At the transition-state theory on r2SCAN+rVV10 level, one Kr atom in MgSiO3 in the amorphous state (at one cell's bottleneck, in a ring of 3 Mg, 6 Si and 9 O atoms, centred 1.11 Å from the nearest atom of the undisturbed glass, closest contact Kr to O 2.61 Å) (remark: not checked against measurements; a learned potential made the glass; bonds of the glass change; a lower path may be missing; uncertain by an order of magnitude or more; a real film may be far more permeable) shows a log_10 of the 25 °C dilute-gas permeability through that cell, expressed in mol s⁻¹ m⁻¹ Pa⁻¹ of -87.2, a log_10 of the 200 °C dilute-gas permeability through that cell, expressed in mol s⁻¹ m⁻¹ Pa⁻¹ of -60.3, a log_10 of the 400 °C dilute-gas permeability through that cell, expressed in mol s⁻¹ m⁻¹ Pa⁻¹ of -46.7 and a log_10 of the 900 °C dilute-gas permeability through that cell, expressed in mol s⁻¹ m⁻¹ Pa⁻¹ of -32.8.
At the transition-state theory on r2SCAN+rVV10 level, one NH3 molecule in amorphous SiO_x (x = 1.75) in a supercell of composition Si40O70 (at one cell's bottleneck, in a ring of 7 Si and 7 O atoms, centred 1.78 Å from the nearest atom of the undisturbed glass, closest contact N to Si 1.93 Å) (remark: not checked against measurements; the glass is a bond-switching model; may hold only below about 10^3 Pa; uncertain by an order of magnitude or more; a real film may be far more permeable) shows a log_10 of the 25 °C dilute-gas permeability through that cell, expressed in mol s⁻¹ m⁻¹ Pa⁻¹ of -25.3.
According to transition-state theory on PBE0-D3(BJ) on r2SCAN+rVV10 geometries, one NO molecule in amorphous Si28B24N54C8H10 cell representing SiBCN with 8 at.% H (remark: not checked against measurements; the glass is a bond-switching model; the search can miss sites where the gas takes an electron or reacts; for the intact gas, which may also react with the glass; may be too low, as a cell with no path isn't counted; uncertain by an order of magnitude or more; a real film may be far more permeable; in some cells what the saddle joins is unconfirmed, or the barrier is only a lower bound for its path, or the top is approximate, as no saddle converged) has a log₁₀[P/(mol m⁻¹ s⁻¹ Pa⁻¹)] for the dilute gas at 200 °C, 4-cell median of -25.4 and a log₁₀[P/(mol m⁻¹ s⁻¹ Pa⁻¹)] for the dilute gas at 400 °C, 4-cell median of -22.4.
At the transition-state theory on r2SCAN+rVV10 level, one NH3 molecule in SiO2 in the amorphous state (at one cell's bottleneck, in a ring of 11 Si and 11 O atoms, centred 2.2 Å from the nearest atom of the undisturbed glass, closest contact H to O 2.10 Å) (remark: not checked against measurements; a learned potential made the glass; a lower path may be missing; uncertain by an order of magnitude or more; a real film may be far more permeable) shows a log_10 of the 200 °C dilute-gas permeability through that cell, expressed in mol s⁻¹ m⁻¹ Pa⁻¹ of -20.7, a log_10 of the 400 °C dilute-gas permeability through that cell, expressed in mol s⁻¹ m⁻¹ Pa⁻¹ of -18.9 and a log_10 of the 900 °C dilute-gas permeability through that cell, expressed in mol s⁻¹ m⁻¹ Pa⁻¹ of -17.0.
At the transition-state theory on rev-vdW-DF2 on r2SCAN+rVV10 geometries level, one H2O molecule in BSG oxide with a 4:15 B-to-Si atomic ratio (simulation cell Si30B8O72) (remark: not checked against measurements; the glass is a bond-switching model; may hold only below about 10^5 Pa; uncertain by an order of magnitude or more; a real film may be far more permeable; in some cells what the saddle joins is unconfirmed, or the barrier is only a lower bound for its path, or a lower path may be missing) shows a log₁₀[P/(mol m⁻¹ s⁻¹ Pa⁻¹)] for the dilute gas at 25 °C, 5-cell median of -21.7.